Simulation summary

PBE0-D3(BJ) predicts that gaseous Cu(mmp)2 (mmp: 1-methoxy-2-methyl-2-propoxo) has an electric dipole moment of 0.80 D, a HOMO eigenvalue of -6.10 eV, a calculated HOMO-LUMO energy gap of 4.46 eV, a zero-point correction of 836.9 kJ mol⁻¹, a standard absolute molar entropy, 298 K of 578 J/(mol K) and a harmonic ν̃ of the most intense IR band of 1001 cm^-1.
scalar-relativistic r2SCAN gives an isolated pair of neutral Pd and Ir atoms (lowest electronic state found, positive if the Ir end is positive) a dipole at 1.5 Å internuclear separation of 0.17 D, a dipole at 1.6 Å internuclear separation of -0.06 D, a dipole at 1.8 Å internuclear separation of -0.98 D, a dipole at 2 Å internuclear separation of -1.60 D and a dipole at 2.2 Å internuclear separation of -1.20 D.
scalar-relativistic r2SCAN gives an isolated pair of neutral Zn and Mo atoms (lowest electronic state found, positive if the Mo end is positive) a dipole at 0.7 Å internuclear separation of 3.58 D, a dipole at 0.8 Å internuclear separation of 4.00 D, a dipole at 0.9 Å internuclear separation of 4.28 D, a dipole at 1 Å internuclear separation of 5.05 D, a dipole at 1.1 Å internuclear separation of 4.71 D and a dipole at 1.2 Å internuclear separation of 4.62 D.
PBE0-D3(BJ) predicts that gaseous AlCl2(dmp) (dmp: 3-dimethylaminopropyl) has an electric dipole moment of 6.04 D, a HOMO eigenvalue of -7.44 eV, a calculated HOMO-LUMO energy gap of 6.97 eV, a zero-point correction of 454.2 kJ mol⁻¹, a standard absolute molar entropy, 298 K of 439 J/(mol K) and a harmonic ν̃ of the most intense IR band of 638 cm^-1.
PBE0-D3(BJ) gives gaseous WBr3 a dipole moment μ of 0.00 D, an energy of the highest occupied molecular orbital (HOMO) of -6.51 eV, a calculated HOMO–LUMO energy gap of 3.42 eV, a vibrational zero-point energy of 6.1 kJ mol⁻¹ and a S⦵ at 298 K of 377 J/(mol K).
PBE0-D3(BJ) predicts that gaseous MgCp2(PMe3) has an electric dipole moment of 4.94 D, a HOMO eigenvalue of -5.72 eV, a calculated HOMO-LUMO energy gap of 5.26 eV, a zero-point correction of 738.4 kJ mol⁻¹, a standard absolute molar entropy, 298 K of 560 J/(mol K) and a harmonic ν̃ of the most intense IR band of 780 cm^-1.
PBE0-D3(BJ) predicts that gaseous Li(EtCp) has an electric dipole moment of 3.77 D, a HOMO eigenvalue of -5.77 eV, a calculated HOMO-LUMO energy gap of 5.01 eV, a zero-point correction of 370.4 kJ mol⁻¹, a standard absolute molar entropy, 298 K of 348 J/(mol K) and a harmonic ν̃ of the most intense IR band of 780 cm^-1.
ωB97X-D3(BJ) gives gaseous RhH(SiHCl2)Cl(CO) a dipole moment μ of 2.65 D.
PBE0-D3(BJ) predicts that gaseous GaMe2(NSi2H6) (NSi2H6: disilylamido) has an electric dipole moment of 1.91 D, a HOMO eigenvalue of -7.42 eV, a calculated HOMO-LUMO energy gap of 6.81 eV, a zero-point correction of 336.6 kJ mol⁻¹, a standard absolute molar entropy, 298 K of 457 J/(mol K) and a harmonic ν̃ of the most intense IR band of 945 cm^-1.
ωB97M-V without VV10//ωB97X-D3(BJ) gives gaseous Ni(CO)3(PH3) (name: tricarbonyl(phosphine)nickel) a μ of 2.55 D.
ωB97X-D3(BJ) predicts that gaseous MoH(O)(SiH3O)F2 has a dipole moment μ of 3.13 D.
PBE0-D3(BJ) predicts that gaseous Nb(NtBu)Br3 has an electric dipole moment of 2.95 D, a HOMO eigenvalue of -7.91 eV, a calculated HOMO-LUMO energy gap of 5.27 eV, a zero-point correction of 339.7 kJ mol⁻¹, a standard absolute molar entropy, 298 K of 498 J/(mol K) and a harmonic ν̃ of the most intense IR band of 1308 cm^-1.
scalar-relativistic r2SCAN gives a neutral Cu atom interacting with a neutral Pd atom in vacuum (sign convention: + for a positive Pd end, state: lowest found) a dipole at 2.2 Å internuclear separation of 0.43 D.
scalar-relativistic r2SCAN predicts that a neutral H atom interacting with a neutral Os atom in vacuum (sign convention: + for a positive Os end, state: lowest found) has a dipole at 0.3 Å internuclear separation of 0.17 D, a dipole at 0.35 Å internuclear separation of 0.24 D, a dipole at 0.4 Å internuclear separation of 0.31 D, a dipole at 0.45 Å internuclear separation of 0.39 D, a dipole at 0.5 Å internuclear separation of 0.45 D and a dipole at 0.6 Å internuclear separation of 0.54 D.
PBE0-D3(BJ) gives gaseous BMe3(NH2Me) an electric dipole moment of 4.60 D, a HOMO eigenvalue of -7.33 eV, a calculated HOMO-LUMO energy gap of 6.75 eV, a zero-point correction of 482.2 kJ mol⁻¹, a standard absolute molar entropy, 298 K of 376 J/(mol K) and a harmonic ν̃ of the most intense IR band of 1015 cm^-1.
PBE0-D3(BJ) predicts that gaseous [GaCl2(OtBu)]2 has an electric dipole moment of 0.02 D, a HOMO eigenvalue of -8.82 eV, a calculated HOMO-LUMO energy gap of 7.70 eV, a zero-point correction of 681.6 kJ mol⁻¹, a standard absolute molar entropy, 298 K of 656 J/(mol K) and a harmonic ν̃ of the most intense IR band of 922 cm^-1.
ωB97M-V without VV10//ωB97X-D3(BJ) predicts that gaseous PHEt (name: ethylhydridophosphorus) has a μ of 1.35 D.
ωB97X-D3(BJ) predicts that gaseous NbBr5 has a dipole moment μ of 0.01 D.
ωB97M-V without VV10//ωB97X-D3(BJ) predicts that gaseous Cu(acac) (name: (acetylacetonato)copper) has a μ of 0.63 D.
ωB97M-V without VV10//ωB97X-D3(BJ) predicts that gaseous B(AsH3) (name: (arsine)boron) has a μ of 3.15 D.
ωB97X-D3(BJ) predicts that gaseous Pt(SiH3)Cl(CO)2 has a dipole moment μ of 3.80 D.
rev-vdW-DF2 predicts that gaseous C2H8ClNOSi (SMILES C[N+]1(C)O[SiH2-]1Cl) (from the crystal with space group P-1, 2 formula units per primitive cell) has a dipole moment μ of 4.14 D, a lowest harmonic frequency ω_min of 89 cm^-1, a ⟨Si–Cl⟩ of 2.079 Å, a ⟨Si–O⟩ of 1.681 Å and a ⟨Si–N⟩ of 2.223 Å.
PBE0-D3(BJ) gives gaseous ReI6 (remark: a species has a lower, rearranged form) an electric dipole moment of 0.63 D, a HOMO eigenvalue of -7.05 eV, a calculated HOMO-LUMO energy gap of 1.70 eV, a zero-point correction of 8.5 kJ mol⁻¹, a standard absolute molar entropy, 298 K of 541 J/(mol K) and a harmonic ν̃ of the most intense IR band of 179 cm^-1.
ωB97M-V without VV10//ωB97X-D3(BJ) gives gaseous NiI (name: nickel monoiodide) a μ of 4.71 D.